Al4RhPt3 (No. 229) was studied in MACE-MPA-0 (machine-learned potential) (remark: doubtful: the cell and its end members may not have kept one structure), where its energy of mixing from RhAl and PtAl in the Pm-3m structure equals 5.835 meV/atom.